| Compound | System | Theory | Remark | Initial-state adsorption energy E_ads (negative values indicate binding) [eV] | Energy of reaction between the separated reactants and the separated products [eV] | Energy of reaction from the isolated reactants to the adsorbed products, without desorption [eV] |
|---|---|---|---|---|---|---|
| am-SiO2 with 4.1 F per nm² of surface | etch step (*O)SiF3 + Cl(g) → *O• + SiClF3(g) (Cl• breaking the last Si-O back bond, from the Si side; once the site has reacted with 1 HF), initial bond lengths at one Si site: Si–F 1.56, 1.56, 1.57 Å, Si–O 1.60 Å, cell area 1.45 nm² | HSE06-D3(BJ)//r²SCAN+rVV10 | not checked against measurements; one patch of a glass that a learned potential made; one site of one small amorphous model; the surface is metastable, as it has a lower form; without the halogen atom's spin-orbit coupling | -0.17 | 1.34 | 0.93 |